Relaxed structures from a DFT study of interstitial C near the interface of SiO2 on the polar faces of 4H-SiC (model 3)

They can include metastable forms and reference structures, such as a clean host or a free molecule. Learned potentials proposed many of the starting structures, and made any amorphous part.

A periodic cell (C92H8O62Si119, charge +1, net moment 1 μB), relaxed in HSE06:
281
Lattice="11.0972 0 0 -0.4268 11.089 0 -0.2774 0.1456 26.3739" pbc="T T T"
C 4.125 4.505 0.62
C 3.275 7.494 0.6
C 8.036 0.796 0.68
C 5.03 1.533 0.708
C 10.131 3.02 0.738
C 7.136 3.772 0.686
C 5.512 9.653 0.689
C 0.04 0.062 0.757
C 1.959 2.19 0.753
C 1.156 5.228 0.754
C 9.297 5.975 0.8
C 6.313 6.717 0.771
C 0.335 8.18 0.8
C 8.514 8.987 0.821
C 2.414 10.419 0.841
Si 3.715 2.758 1.242
Si 9.774 1.271 1.282
Si 6.739 2.034 1.314
Si 0.728 3.504 1.343
Si 8.85 4.25 1.327
Si 5.85 4.989 1.313
Si 2.866 5.749 1.273
Si 5.013 7.948 1.308
Si 4.189 10.892 1.287
Si -0.104 6.463 1.373
Si 8.03 7.212 1.353
Si 2.029 8.667 1.381
Si 10.231 9.453 1.412
Si 7.179 10.19 1.373
Si 1.627 0.552 1.628
C 9.73 1.281 3.205
C 6.727 2.026 3.203
C 3.722 2.766 3.17
C 0.747 3.504 3.235
C 8.854 4.242 3.221
C 5.859 4.985 3.201
C 2.884 5.736 3.184
C 8.016 7.221 3.237
C 5.009 7.947 3.204
C 7.167 10.168 3.244
C 4.168 10.893 3.202
C -0.098 6.464 3.257
C 2.039 8.671 3.266
C 10.177 9.431 3.289
C 1.614 0.549 3.418
Si 6.301 0.303 3.845
Si 8.439 2.514 3.835
Si 5.436 3.26 3.818
Si 2.458 4.006 3.827
Si 7.576 5.479 3.836
Si 4.583 6.22 3.831
Si 6.723 8.437 3.847
Si 3.345 1.053 3.884
Si 0.31 1.798 3.906
Si 10.565 4.74 3.859
Si 1.61 6.949 3.87
Si 9.726 7.701 3.878
Si 3.743 9.174 3.859
Si 0.767 9.891 3.944
Si 8.879 10.658 3.871
C 6.3 0.297 5.739
C 8.435 2.515 5.735
C 5.441 3.258 5.72
C 2.461 4.003 5.733
C 7.576 5.477 5.733
C 4.585 6.219 5.729
C 6.72 8.431 5.742
C 3.329 1.048 5.772
C 0.319 1.791 5.787
C 10.571 4.742 5.754
C 1.61 6.954 5.763
C 9.719 7.698 5.769
C 3.739 9.177 5.755
C 0.76 9.904 5.818
C 8.868 10.651 5.764
Si 6.722 2.024 6.343
Si 8.862 4.245 6.35
Si 5.864 4.986 6.341
Si 1.61 0.557 6.395
Si 9.711 1.288 6.376
Si 3.74 2.776 6.362
Si 0.756 3.517 6.378
Si 2.886 5.723 6.367
Si -0.097 6.466 6.38
Si 8.006 7.202 6.358
Si 5.013 7.939 6.362
Si 2.04 8.672 6.399
Si 10.141 9.418 6.403
Si 7.154 10.153 6.362
Si 4.171 10.897 6.374
C 6.719 2.019 8.231
C 3.731 2.773 8.248
C 8.869 4.248 8.236
C 5.859 4.985 8.231
C 8.01 7.202 8.243
C 1.602 0.556 8.295
C 9.713 1.283 8.255
C 0.759 3.514 8.272
C 2.879 5.724 8.262
C -0.092 6.474 8.273
C 5.008 7.935 8.254
C 2.033 8.676 8.292
C 10.141 9.421 8.297
C 7.153 10.144 8.253
C 4.161 10.894 8.26
Si 7.153 3.754 8.824
Si 10.984 0.061 8.914
Si 8.008 0.784 8.855
Si 5.002 1.538 8.861
Si 2.038 2.285 8.907
Si 10.144 3.004 8.866
Si 4.15 4.49 8.876
Si 1.177 5.238 8.903
Si 9.296 5.98 8.867
Si 6.304 6.712 8.853
Si 3.305 7.439 8.904
Si 0.326 8.195 8.924
Si 8.435 8.914 8.899
Si 5.441 9.659 8.871
Si 2.457 10.404 8.898
C 8.004 0.772 10.735
C 4.989 1.536 10.749
C 7.156 3.755 10.689
C 6.309 6.715 10.733
C 10.975 0.067 10.832
C 2.039 2.291 10.826
C 10.144 2.993 10.751
C 4.138 4.49 10.772
C 1.17 5.239 10.809
C 9.312 5.984 10.755
C 3.295 7.432 10.818
C 0.33 8.209 10.849
C 8.438 8.901 10.812
C 5.436 9.651 10.76
C 2.452 10.407 10.798
Si 6.718 2.024 11.27
Si 8.872 4.248 11.293
Si 5.867 4.986 11.287
Si 1.602 0.558 11.4
Si 9.666 1.3 11.427
Si 0.729 3.515 11.407
Si -0.094 6.477 11.444
Si 8.012 7.155 11.414
Si 5.019 7.92 11.373
Si 2.047 8.694 11.447
Si 7.146 10.141 11.368
Si 4.169 10.893 11.374
Si 3.757 2.782 11.453
Si 2.867 5.705 11.456
Si 10.125 9.432 11.457
C 6.712 2.001 13.082
C 8.898 4.26 13.116
C 5.846 4.991 13.103
C 5.019 7.886 13.25
C 7.129 10.114 13.245
C 1.605 0.584 13.308
C 0.7 3.519 13.304
C 8.012 7.107 13.342
C 4.186 10.888 13.267
C 9.621 1.315 13.383
C 3.784 2.788 13.442
C 2.861 5.692 13.415
C -0.068 6.494 13.367
C 2.082 8.72 13.409
C 10.112 9.453 13.419
Si 6.323 0.341 13.762
Si 4.631 6.143 13.85
Si 6.732 8.354 13.824
Si 3.362 1.028 13.886
Si 0.256 1.796 13.859
Si 8.272 2.669 13.851
Si 5.646 3.309 13.873
Si 10.496 4.772 13.874
Si 7.525 5.268 13.859
Si 0.758 9.959 13.861
Si 2.389 3.945 14.012
Si 1.641 6.994 14.023
Si 9.694 7.674 13.981
Si 3.862 9.167 13.951
Si 8.753 10.67 13.978
C 7.154 3.741 15.088
O 6.447 0.554 15.379
O 6.696 8.251 15.447
O 3.421 0.845 15.523
O 0.311 1.756 15.496
O 10.171 4.869 15.5
O 4.851 5.93 15.458
H 9.686 7.686 15.463
O 4.215 9.142 15.587
O 8.45 10.67 15.614
O 2.054 3.744 15.653
O 1.77 7.244 15.657
C 0.777 10.261 16.019
H 7.154 3.739 16.172
Si 7.103 11.09 16.445
Si 1.069 2.757 16.523
Si 5.546 8.73 16.477
O -0.016 9.713 16.672
Si 2.587 0.441 16.804
Si 10.485 4.934 17.084
Si 4.712 6.028 17.057
Si 1.872 6.77 17.21
O 6.289 9.937 17.259
O -0.042 3.459 17.449
O 7.914 1.17 17.465
O 1.905 1.735 17.464
O 0.593 5.889 17.462
O 3.172 5.874 17.461
O 5.213 7.515 17.484
O 5.491 4.832 17.784
O 2.89 10.698 17.929
O 9.333 5.546 18.036
O 1.851 7.884 18.38
Si 7.622 1.65 18.962
O 7.059 3.163 18.973
Si 5.757 4.094 19.198
O 10.565 7.67 19.432
Si 9.662 6.307 19.465
Si 2.65 10.568 19.546
O 6.548 0.684 19.707
O 4.512 3.169 19.668
Si 0.966 8.241 19.711
O 9.024 1.583 19.766
O 1.207 9.858 19.806
O 8.224 6.731 20.033
O 3.869 9.616 19.993
O 3.091 0.958 20.191
O 6.047 5.23 20.299
O 10.451 5.204 20.362
O 5.918 7.876 20.529
Si 3.905 2.211 20.837
Si 6.816 6.56 20.793
Si 4.838 8.934 21.098
O 1.446 7.668 21.151
Si 6.329 0.611 21.326
Si 9.105 1.678 21.374
O 5.091 1.561 21.721
O 2.986 3.087 21.812
O 9.484 3.175 21.782
Si 10.39 4.499 21.817
O 5.642 10.171 21.78
O 10.155 0.639 22.008
O 7.657 1.253 21.979
O 2.816 5.722 22.11
O 3.878 8.129 22.099
Si 2.514 7.299 22.318
O 0.73 4.158 22.436
O 7.128 6.357 22.366
Si 2.321 4.285 22.657
O 9.653 5.534 22.788
O 8.762 9.636 23.278
Si 8.269 5.983 23.438
Si 9.512 11.06 23.459
O 2.038 7.621 23.866
O -0.119 11.039 24.131
O 2.707 4.222 24.239
O 8.674 7.274 24.298
Si 8.073 8.738 24.435
O 9.03 0.834 24.468
O 7.776 4.909 24.507
O 6.468 8.629 24.539
O 5.283 4.146 24.625
O 7.139 2.434 24.678
O 3.975 9.123 24.707
O 5.969 11.108 24.683
O 4.087 6.421 24.78
Si 3.927 4.84 25.132
Si 3.18 7.746 25.068
Si 7.599 0.999 25.201
Si 6.76 3.882 25.208
Si 5.4 9.681 25.21
Si 0.828 0.404 25.579
O 1.37 1.973 25.729
O 8.556 9.417 25.81
O 1.747 10.561 25.808
H 4.76 1.661 25.983
H 9.888 3.188 26.015
H 0.826 5.366 26.03
H 9.05 6.139 26.085
H 6.054 6.864 26.051
H 0.057 8.337 26.078

A periodic cell (C92H8O62Si119), relaxed in HSE06:
281
Lattice="11.0972 0 0 -0.4268 11.089 0 -0.2774 0.1456 26.3739" pbc="T T T"
C 4.12 4.501 0.62
C 3.271 7.49 0.596
C 8.032 0.792 0.679
C 5.026 1.529 0.706
C 10.127 3.016 0.737
C 7.131 3.768 0.685
C 5.508 9.649 0.688
C 0.036 0.057 0.757
C 1.954 2.186 0.752
C 1.151 5.224 0.752
C 9.293 5.971 0.798
C 6.309 6.713 0.77
C 0.331 8.176 0.798
C 8.51 8.983 0.819
C 2.409 10.415 0.839
Si 3.711 2.754 1.242
Si 9.77 1.268 1.283
Si 6.734 2.03 1.314
Si 0.724 3.5 1.344
Si 8.845 4.246 1.327
Si 5.846 4.985 1.314
Si 2.862 5.745 1.274
Si 5.008 7.944 1.308
Si 4.184 10.887 1.288
Si -0.108 6.459 1.373
Si 8.026 7.208 1.353
Si 2.026 8.663 1.38
Si 10.226 9.449 1.413
Si 7.175 10.186 1.373
Si 1.623 0.548 1.628
C 9.725 1.276 3.204
C 6.723 2.022 3.201
C 3.717 2.761 3.168
C 0.742 3.499 3.233
C 8.85 4.237 3.219
C 5.854 4.98 3.2
C 2.879 5.732 3.182
C 8.012 7.217 3.235
C 5.004 7.942 3.202
C 7.162 10.163 3.243
C 4.164 10.888 3.2
C -0.103 6.46 3.255
C 2.035 8.667 3.264
C 10.172 9.427 3.287
C 1.61 0.544 3.416
Si 6.296 0.298 3.846
Si 8.434 2.509 3.837
Si 5.431 3.255 3.82
Si 2.454 4.001 3.829
Si 7.572 5.475 3.838
Si 4.578 6.216 3.832
Si 6.718 8.432 3.848
Si 3.34 1.048 3.886
Si 0.306 1.793 3.908
Si 10.56 4.736 3.861
Si 1.605 6.944 3.871
Si 9.721 7.696 3.88
Si 3.738 9.169 3.861
Si 0.763 9.886 3.946
Si 8.875 10.653 3.874
C 6.295 0.292 5.737
C 8.431 2.509 5.733
C 5.436 3.252 5.717
C 2.456 3.998 5.73
C 7.572 5.472 5.731
C 4.581 6.214 5.726
C 6.715 8.426 5.739
C 3.323 1.043 5.77
C 0.314 1.786 5.785
C 10.566 4.737 5.752
C 1.605 6.949 5.761
C 9.714 7.693 5.768
C 3.734 9.171 5.753
C 0.755 9.899 5.816
C 8.863 10.646 5.763
Si 6.717 2.019 6.346
Si 5.859 4.98 6.343
Si 1.605 0.551 6.401
Si 9.706 1.282 6.38
Si 3.735 2.771 6.365
Si 0.751 3.511 6.382
Si 8.858 4.24 6.353
Si 2.881 5.718 6.37
Si -0.101 6.462 6.384
Si 8.001 7.197 6.361
Si 5.008 7.934 6.365
Si 2.035 8.667 6.405
Si 10.137 9.413 6.408
Si 7.149 10.147 6.366
Si 4.166 10.891 6.378
C 6.714 2.013 8.228
C 3.726 2.767 8.245
C 8.865 4.242 8.233
C 5.855 4.979 8.227
C 8.005 7.196 8.241
C 1.597 0.55 8.293
C 9.709 1.276 8.254
C 0.754 3.508 8.269
C 2.875 5.718 8.258
C -0.097 6.469 8.271
C 5.002 7.929 8.25
C 2.028 8.671 8.29
C 10.136 9.415 8.296
C 7.148 10.138 8.251
C 4.155 10.887 8.258
Si 7.148 3.747 8.826
Si 10.98 0.054 8.924
Si 8.003 0.778 8.859
Si 4.996 1.531 8.865
Si 2.032 2.278 8.914
Si 10.139 2.997 8.87
Si 4.144 4.483 8.878
Si 1.172 5.233 8.906
Si 9.291 5.974 8.871
Si 6.299 6.706 8.855
Si 3.299 7.433 8.909
Si 0.321 8.19 8.934
Si 8.431 8.909 8.906
Si 5.436 9.653 8.876
Si 2.45 10.398 8.907
C 7.998 0.765 10.733
C 4.984 1.529 10.747
C 10.139 2.986 10.749
C 7.151 3.748 10.687
C 6.303 6.707 10.729
C 10.97 0.06 10.833
C 2.034 2.283 10.82
C 4.133 4.482 10.767
C 1.165 5.234 10.804
C 9.308 5.977 10.753
C 3.288 7.427 10.812
C 0.324 8.204 10.849
C 8.434 8.895 10.809
C 5.429 9.645 10.758
C 2.445 10.401 10.798
Si 6.713 2.015 11.272
Si 8.869 4.241 11.296
Si 5.862 4.978 11.288
Si 1.596 0.552 11.425
Si 9.663 1.29 11.433
Si 0.727 3.508 11.408
Si -0.096 6.473 11.45
Si 8.007 7.15 11.417
Si 5.011 7.912 11.374
Si 7.141 10.132 11.372
Si 4.159 10.886 11.381
Si 3.75 2.774 11.458
Si 2.863 5.7 11.455
Si 2.04 8.69 11.469
Si 10.122 9.426 11.483
C 6.707 1.992 13.08
C 8.895 4.252 13.115
C 5.842 4.982 13.1
C 5.014 7.878 13.246
C 7.122 10.106 13.244
C 1.597 0.579 13.306
C 0.696 3.515 13.295
C 8.006 7.097 13.337
C 4.177 10.882 13.266
C 9.615 1.306 13.378
C 3.78 2.78 13.435
C 2.857 5.682 13.404
C -0.071 6.488 13.367
C 2.075 8.715 13.395
C 10.105 9.443 13.414
Si 6.311 0.33 13.761
Si 8.27 2.657 13.848
Si 4.623 6.135 13.844
Si 6.726 8.346 13.821
Si 3.344 1.019 13.906
Si 0.256 1.788 13.861
Si 5.637 3.299 13.869
Si 10.496 4.765 13.874
Si 7.52 5.261 13.855
Si 3.843 9.158 13.945
Si 2.385 3.936 14.011
Si 1.645 6.997 14.014
Si 9.689 7.675 13.986
Si 0.75 9.96 13.992
Si 8.757 10.653 13.98
C 7.148 3.732 15.083
O 6.439 0.549 15.377
O 6.688 8.238 15.443
O 3.42 0.856 15.53
O 0.258 1.801 15.492
O 10.167 4.853 15.5
O 4.84 5.917 15.454
H 9.662 7.651 15.462
O 2.054 3.737 15.647
O 1.809 7.218 15.645
O 4.211 9.132 15.579
O 8.438 10.667 15.611
C 0.803 10.2 15.965
H 7.149 3.73 16.167
Si 7.096 11.081 16.439
Si 1.077 2.739 16.529
Si 5.536 8.724 16.469
O 0.047 9.58 16.676
Si 2.503 0.351 16.755
Si 10.495 4.934 17.079
Si 4.697 6.019 17.051
Si 1.875 6.778 17.204
O 6.284 9.927 17.255
O 1.893 1.7 17.445
O 0.571 5.932 17.45
O 7.898 1.165 17.463
O -0.007 3.48 17.468
O 3.162 5.858 17.467
O 5.201 7.506 17.477
O 5.487 4.83 17.782
O 2.904 10.723 17.926
O 9.335 5.532 18.04
O 1.883 7.867 18.4
Si 7.613 1.646 18.956
O 7.052 3.159 18.98
Si 5.752 4.095 19.195
O 10.571 7.671 19.435
Si 9.67 6.311 19.453
Si 2.655 10.581 19.517
O 6.546 0.681 19.713
O 4.509 3.179 19.681
Si 0.972 8.253 19.697
O 9.016 1.581 19.763
O 1.221 9.861 19.818
O 8.231 6.736 20.03
O 3.876 9.629 19.992
O 3.093 0.956 20.211
O 6.05 5.236 20.293
O 10.449 5.209 20.367
O 5.923 7.884 20.532
Si 3.904 2.209 20.839
Si 6.82 6.566 20.781
Si 4.835 8.942 21.091
O 1.439 7.67 21.151
Si 6.326 0.612 21.329
Si 9.102 1.676 21.367
O 5.097 1.572 21.729
O 2.99 3.086 21.824
O 9.485 3.171 21.78
Si 10.389 4.498 21.813
O 5.64 10.172 21.79
O 10.154 0.64 22.007
O 7.659 1.247 21.984
O 2.816 5.724 22.112
O 3.88 8.129 22.096
Si 2.511 7.304 22.306
O 0.728 4.158 22.437
O 7.13 6.358 22.358
Si 2.32 4.287 22.654
O 9.651 5.521 22.8
O 8.759 9.635 23.277
Si 8.264 5.981 23.432
Si 9.509 11.06 23.454
O 2.039 7.618 23.862
O -0.123 11.036 24.131
O 2.697 4.227 24.241
O 8.671 7.272 24.294
Si 8.072 8.736 24.432
O 9.029 0.83 24.47
O 7.759 4.915 24.506
O 6.466 8.628 24.541
O 5.273 4.133 24.627
O 7.142 2.434 24.678
O 3.973 9.121 24.707
O 5.966 11.108 24.686
O 4.09 6.417 24.782
Si 3.921 4.838 25.132
Si 3.179 7.742 25.062
Si 7.597 0.997 25.201
Si 6.754 3.88 25.207
Si 5.397 9.679 25.21
Si 0.823 0.4 25.578
O 1.364 1.97 25.727
O 8.555 9.412 25.809
O 1.743 10.558 25.807
H 4.755 1.656 25.982
H 9.884 3.183 26.014
H 0.822 5.361 26.029
H 6.05 6.859 26.05
H 9.045 6.135 26.083
H 0.052 8.333 26.076

A periodic cell (C92H8O62Si119, charge -1, net moment 1 μB), relaxed in HSE06:
281
Lattice="11.0972 0 0 -0.4268 11.089 0 -0.2774 0.1456 26.3739" pbc="T T T"
C 4.132 4.503 0.63
C 3.299 7.486 0.62
C 0.051 0.059 0.741
C 8.047 0.796 0.672
C 5.04 1.528 0.704
C 1.971 2.186 0.745
C 10.144 3.017 0.726
C 7.137 3.765 0.685
C 1.172 5.225 0.75
C 5.525 9.652 0.691
C 9.312 5.97 0.783
C 6.328 6.714 0.767
C 0.351 8.174 0.789
C 8.528 8.984 0.807
C 2.423 10.414 0.824
Si 3.727 2.754 1.243
Si 9.786 1.268 1.273
Si 6.748 2.029 1.314
Si 0.742 3.501 1.336
Si 8.859 4.245 1.314
Si 5.86 4.986 1.314
Si 2.88 5.743 1.285
Si 8.046 7.208 1.343
Si 5.033 7.945 1.315
Si 4.199 10.887 1.283
Si -0.089 6.457 1.364
Si 2.045 8.662 1.377
Si 10.246 9.449 1.4
Si 7.194 10.188 1.366
Si 1.639 0.546 1.615
C 9.747 1.274 3.193
C 6.743 2.018 3.197
C 3.738 2.758 3.164
C 0.764 3.496 3.224
C 8.871 4.234 3.206
C 5.876 4.979 3.197
C 2.901 5.728 3.185
C -0.081 6.457 3.245
C 8.035 7.215 3.224
C 5.03 7.94 3.202
C 7.185 10.161 3.235
C 4.183 10.886 3.193
C 2.056 8.666 3.257
C 10.195 9.425 3.275
C 1.63 0.541 3.403
Si 6.318 0.294 3.842
Si 8.457 2.506 3.83
Si 5.453 3.252 3.817
Si 2.475 3.997 3.826
Si 7.595 5.472 3.831
Si 4.602 6.213 3.832
Si 6.744 8.431 3.844
Si 3.36 1.044 3.881
Si 0.328 1.79 3.9
Si 10.582 4.732 3.852
Si 1.627 6.943 3.867
Si 9.744 7.695 3.871
Si 3.76 9.167 3.857
Si 0.784 9.884 3.939
Si 8.898 10.651 3.866
C 6.32 0.285 5.73
C 8.457 2.502 5.724
C 5.462 3.246 5.711
C 2.482 3.99 5.722
C 10.593 4.73 5.741
C 7.601 5.467 5.72
C 4.608 6.209 5.719
C 6.744 8.422 5.73
C 3.76 9.166 5.745
C 3.348 1.035 5.761
C 0.339 1.779 5.774
C 1.631 6.945 5.751
C 9.741 7.69 5.756
C 0.779 9.895 5.806
C 8.889 10.641 5.753
Si 6.745 2.012 6.342
Si 8.885 4.233 6.346
Si 5.889 4.975 6.336
Si 1.629 0.545 6.397
Si 9.734 1.275 6.378
Si 3.76 2.761 6.361
Si 0.778 3.503 6.376
Si 2.908 5.711 6.361
Si -0.076 6.457 6.374
Si 8.03 7.193 6.355
Si 5.037 7.93 6.358
Si 2.061 8.664 6.398
Si 10.163 9.409 6.404
Si 7.177 10.142 6.364
Si 4.192 10.885 6.375
C 9.741 1.266 8.249
C 6.746 2.003 8.22
C 3.755 2.753 8.235
C 8.895 4.231 8.22
C 5.889 4.971 8.212
C 2.906 5.709 8.239
C 8.036 7.191 8.229
C 5.036 7.924 8.236
C 7.179 10.13 8.246
C 4.185 10.879 8.249
C 1.625 0.542 8.284
C 0.784 3.495 8.258
C -0.069 6.461 8.253
C 2.058 8.666 8.277
C 10.165 9.411 8.287
Si 7.179 3.738 8.821
Si 6.33 6.698 8.847
Si 8.036 0.769 8.86
Si 5.028 1.52 8.861
Si 2.062 2.264 8.918
Si 10.17 2.987 8.867
Si 4.179 4.471 8.861
Si 1.202 5.222 8.888
Si 9.319 5.963 8.858
Si 3.333 7.426 8.891
Si 0.35 8.183 8.923
Si 8.464 8.902 8.907
Si 5.467 9.646 8.875
Si 2.479 10.396 8.906
Si -0.51 11.135 8.931
C 8.037 0.755 10.73
C 5.022 1.514 10.737
C 10.173 2.974 10.742
C 7.184 3.736 10.678
C 4.175 4.463 10.735
C 9.333 5.962 10.729
C 6.338 6.698 10.716
C 2.067 2.264 10.825
C 1.198 5.221 10.77
C 3.328 7.417 10.775
C 0.355 8.193 10.823
C 8.473 8.886 10.808
C 5.464 9.638 10.755
C 2.476 10.401 10.791
C -0.515 11.139 10.842
Si 6.748 2.003 11.271
Si 8.902 4.229 11.291
Si 5.894 4.968 11.281
Si 9.701 1.28 11.444
Si 3.79 2.759 11.449
Si 0.763 3.501 11.402
Si 2.905 5.682 11.407
Si -0.071 6.457 11.415
Si 8.042 7.138 11.409
Si 5.043 7.901 11.364
Si 2.078 8.68 11.436
Si 7.179 10.122 11.375
Si 4.19 10.877 11.389
Si 1.628 0.537 11.472
Si 10.168 9.415 11.496
C 6.743 1.979 13.076
C 8.927 4.237 13.106
C 5.875 4.976 13.093
C 5.051 7.866 13.231
C 7.167 10.096 13.244
C 0.738 3.512 13.275
C 2.903 5.654 13.303
C -0.052 6.467 13.303
C 8.044 7.084 13.323
C 2.119 8.691 13.314
C 4.207 10.87 13.275
C 1.626 0.556 13.381
C 9.653 1.296 13.387
C 3.826 2.764 13.401
C 10.163 9.43 13.429
Si 6.347 0.315 13.76
Si 7.553 5.25 13.848
Si 4.635 6.125 13.83
Si 6.762 8.331 13.809
Si 3.385 1.019 13.941
Si 0.284 1.804 13.902
Si 8.303 2.647 13.851
Si 5.669 3.291 13.858
Si 10.533 4.759 13.864
Si 1.683 6.962 13.896
Si 3.864 9.133 13.934
Si 2.444 3.936 13.961
Si 9.736 7.657 13.961
Si 8.808 10.639 13.99
Si 0.838 9.893 14.075
C 7.174 3.726 15.076
O 6.486 0.54 15.371
O 4.799 5.916 15.44
H 9.72 7.631 15.438
O 6.741 8.225 15.429
O 0.195 2 15.517
O 10.191 4.849 15.483
O 1.87 7.095 15.454
O 3.487 0.944 15.568
O 2.198 3.735 15.591
O 4.262 9.112 15.562
O 8.486 10.662 15.626
C 1.197 9.965 15.954
H 7.172 3.73 16.161
Si 7.131 11.071 16.443
Si 1.167 2.845 16.515
Si 5.583 8.699 16.457
Si 2.526 0.331 16.734
O 1.164 8.96 16.833
Si 10.587 5.136 17.039
Si 4.503 6.105 17.027
Si 1.694 7.304 17.123
O 0.321 6.454 17.228
O 6.327 9.906 17.245
O 1.856 1.685 17.386
O 2.975 6.236 17.361
O 7.892 1.154 17.483
O 0.305 3.802 17.485
O 5.257 7.492 17.463
O 5.151 4.838 17.799
O 2.879 10.801 18.003
O 9.369 5.481 18.073
O 1.839 7.686 18.782
Si 7.506 1.687 18.937
O 6.857 3.163 18.864
Si 5.56 4.095 19.16
Si 9.602 6.294 19.481
O 10.43 7.696 19.592
Si 2.536 10.587 19.563
O 6.481 0.691 19.716
O 4.371 3.147 19.712
O 8.894 1.708 19.781
Si 0.849 8.255 19.876
O 1.097 9.883 19.877
O 8.111 6.663 19.98
O 3.768 9.648 20.056
O 2.954 0.947 20.309
O 5.927 5.202 20.281
O 10.373 5.201 20.426
O 5.809 7.849 20.557
Si 6.715 6.526 20.756
Si 3.804 2.189 20.889
Si 4.732 8.924 21.113
Si 6.251 0.59 21.328
Si 9.006 1.705 21.383
O 1.218 7.797 21.413
O 5.024 1.545 21.744
O 5.58 10.147 21.792
O 2.949 3.1 21.904
O 9.383 3.181 21.864
Si 10.321 4.487 21.862
O 10.097 0.671 21.976
O 7.586 1.213 22.001
O 2.675 5.756 22.147
O 3.778 8.128 22.139
O 7.077 6.327 22.332
Si 2.395 7.335 22.398
O 0.654 4.114 22.489
Si 2.242 4.301 22.694
O 9.609 5.511 22.864
O 8.778 9.648 23.264
Si 8.202 5.994 23.424
Si 9.51 11.084 23.426
O 2.009 7.604 23.987
O -0.117 11.079 24.1
O 2.646 4.269 24.282
O 8.63 7.288 24.27
Si 8.075 8.761 24.415
O 9.03 0.825 24.466
O 7.667 4.975 24.531
O 6.47 8.668 24.528
O 5.228 4.067 24.643
O 7.181 2.457 24.671
O 3.977 9.118 24.73
O 5.947 11.14 24.696
O 4.122 6.412 24.796
Si 3.907 4.835 25.142
Si 3.205 7.732 25.104
Si 7.602 1.01 25.194
Si 6.725 3.879 25.21
Si 5.398 9.699 25.211
Si 0.834 0.409 25.558
O 1.382 1.976 25.719
O 8.574 9.414 25.799
O 1.752 10.564 25.792
H 4.769 1.658 25.98
H 9.903 3.182 26.003
H 0.853 5.364 26.026
H 6.065 6.86 26.047
H 9.064 6.137 26.068
H 0.08 8.33 26.066
